Simulation summary

SOGGA predicts that a vanadium-for-molybdenum substitution (site 3 of 5) in Mo$_{5}$W$_{3}$ (Pmm2) (site fraction 1/20) (remark: doubtful: it includes the strain energy of another functional's geometry) has a ΔE$_{sub}$ of -0.5 eV.
r²SCAN predicts that a cadmium-for-silver substitution (CdAg) (next to 4 Ag and 8 Al) in Ag$_{3}$Al$_{5}$ (P$\bar{4}$m2) (site fraction 1/12) has a ΔE$_{sub}$ of 0.4 eV.
r2SCAN+rVV10 gives a sheet of Mg2MnCl6 (C2/m) (2 layers) a harmonic mean of the directional hole effective masses of 1.414 m_e and a maximum spin magnetic moment on a single atom of 4.561 Bohr magnetons.
GGA-PBEsol gives a neutral hydrogen interstitial (H$_{i}$) in potassium dichloroiodate (R$\bar{3}$m) (simulation box of 28 atoms) a net spin magnetization integrated over the cell of 1 Bohr magnetons and a maximum spin magnetic moment on a single atom of 0.243 Bohr magnetons.
r²SCAN gives the silver orthosilicate (001) surface (P4$_{2}$/n) (7.0 Å thick film) a calculated bandgap energy of 0.6 eV.
r²SCAN gives Cu$_{2}$HfRb$_{2}$Te$_{4}$ (C222) a harmonic mean of the directional hole effective masses of 0.793 m_e.
GGA-PBEsol predicts that a (010) thin film of AgPd$_{8}$Zn$_{2}$ (about 10 Å thick, orientation given in the ordered crystal's axes, with nickel in place of the outermost palladium) (remark: doubtful: the cells may differ in a second way, such as a distortion that only some of them made, so their differences needn't come from the stated change) has a vacuum work function of 4.9 eV.
HSE predicts that alpha-gallium oxide (R$\bar{3}$c) has a cell length a of 4.981 Å, a lattice parameter c of 13.44 Å, a ρ$_{calc}$ of 6.466 g/cc, an average nearest-neighbour interatomic distance of 1.925 Å and a minimum atomic pair distance r$_{min}$ of 1.925 Å. In the lab, Ga2O3 (R-3c) shows a = 4.979, c = 13.429 Å (α (corundum type), 297 K, X-ray diffraction) and a density of 6.4762 g/cm³ (α (corundum type), 297 K, X-ray density).
r²SCAN gives LaN$_{2}$OTa (Fmmm) a conduction-band effective mass of 0.38 m_e.
r²SCAN gives the Au$_{2}$MgSn (110) surface (Fm$\bar{3}$m) (9.5 Å thick film) a surface energy of 0.5 J/m2.
rev-vdW-DF2 gives a cadmium-for-niobium substitution (CdNb) (8-fold site) in pentaniobium trisilicide (P6$_{3}$/mcm) (site fraction 1/20) (remark: doubtful: it includes the strain energy of another functional's geometry) a ΔE$_{sub}$ of 2.6 eV.
HSE predicts that the CrMoNb$_{6}$ (100) surface (I4/mmm) (9.0 Å thick film) has a calculated bandgap energy of 0.0 eV.
HSE predicts that a (10-10) film of Ca2YGa6 (about 13 Å thick ({11-20} on the underlying hexagonal axes), with Cd for the outermost Ca) has a calculated bandgap energy of 0.0 eV.
GGA-PBEsol gives a gallium-for-germanium substitution (GaGe) in a sheet of AlGeTe$_{3}$ (site fraction 1/4) a vacuum work function of 5.1 eV.
HSE gives the Ga$_{3}$MgPt (100) surface (I4mm) (7.6 Å thick film) a calculated bandgap energy of 0.0 eV.
r²SCAN gives ScZrCu4Ga2 (P-6m2) a V/N of 15 Å3/atom.
r²SCAN gives a carbon-for-arsenic substitution (CAs) in SC16 gallium arsenide (6.25% C-doped) a cell length a of 6.876 Å, an average distance from the dopant site to its 4 nearest neighbors of 2.041 Å and a relative change in mean atomic volume of -3.745 %.
TM gives the AgRh$_{2}$Sn$_{4}$ (10$\bar{1}$1) surface (R$\bar{3}$m) (10.9 Å thick film) a vacuum work function of 4.3 eV.
PET-OMat-S (machine-learned potential) gives the (11-20) surface of IrB3 (P63/mmc) (4.4 Å film) a surface energy of 2.1 J/m2.
GGA-PBEsol predicts that the (100) surface of ScMnSi (P4/nmm) (3.7 Å film) has a vacuum work function of 3.7 eV.
r2SCAN+rVV10 gives Ge$_{4}$La$_{2}$MnNi$_{3}$ (P$\bar{4}$m2) a density of states within about 0.4 eV of the Fermi energy of 0.531 states/eV per atom, a spin polarization P close to the Fermi level of 2.90 % and a maximum spin magnetic moment on a single atom of 3.781 Bohr magnetons.
r²SCAN predicts that the (11-20) surface of Y2TeS (P63/mmc) (6.0 Å film) has a surface energy of 0.9 J/m2.
HSE gives a rhenium-for-vanadium substitution (Re$_{V}$) in A15 SnV$_{3}$ (site fraction 1/24) a density of states within about 0.4 eV of the Fermi energy of 0.749 states/eV per atom.
HSE predicts that GaIr$_{5}$MoRh (Pmmm) has a V/N of 14 Å3/atom.
SevenNet-0 (machine-learned potential) predicts that a neutral W vacancy (site 2 of 6) in ZrTaW14 (Cmmm) (32-atom cell, from the pure elements) has an E$_{f}$ of 2.8 eV.
r2SCAN+SOC predicts that Al$_{7}$Cu$_{2}$Hf$_{3}$ (R$\bar{3}$m) has a calculated bandgap energy of 0.0 eV.
HSE gives Ba$_{4}$Ir$_{2}$O$_{9}$ (P$\bar{3}$m1) a density of states within about 0.4 eV of the Fermi energy of 0.165 states/eV per atom, a spin polarization P close to the Fermi level of -99.99 % and a maximum spin magnetic moment on a single atom of 0.981 Bohr magnetons.
r²SCAN predicts that MgNi$_{2}$P$_{2}$ (I4/mmm) has a density of states within about 0.2 eV of the Fermi energy of 0.408 states/eV per atom.
optB88-vdW gives the Ge$_{5}$Si (001) surface (P2$_{1}$/m) (9.7 Å layer with hydrogen surface passivation) a calculated minimum direct band gap of 0.694 eV.
r²SCAN predicts that the Al$_{3}$AuIr$_{2}$Zr$_{3}$ (10$\bar{1}$0) surface (P$\bar{6}$2m) (12.6 Å thick film) has an average nearest-neighbour interatomic distance of 2.651 Å, a film thickness (nucleus to nucleus) of 11.06 Å and a minimum atomic pair distance r$_{min}$ of 2.570 Å.
rVV10 gives a neutral vacant sulfur site (VS) (site 2 of 5) in Hf$_{4}$S$_{10}$Zr (P$\bar{3}$m1) (simulation box of 60 atoms) (remark: doubtful: the moment doesn't fit the electron count, so bands are partly filled on this k-mesh) a net spin magnetization integrated over the cell of 1.192 Bohr magnetons and a maximum spin magnetic moment on a single atom of 0.104 Bohr magnetons.
vdW-DF gives the Au$_{2}$CuSc$_{3}$Zn$_{3}$ (10$\bar{1}$0) surface (P$\bar{6}$2m) (18.2 Å thick film) a vacuum work function of 3.3 eV.